Calculated properties

1. ZrAgCu4 (F-43m): hybrid DFT (HSE06) ΔHf -0.13 eV/atom